A (110) thin film of gallium(III) phosphide (approx. thickness 10 Å, As instead of the outermost P) was studied in DFT-PBEsol, where its electron affinity χ equals 4.29 eV.

Within PET-OMAD-S (machine-learned potential), the (110) surface of BNbO4 [I41/amd] (4.4 Å film) is found to have a γ_surf of 1.42 J m-2.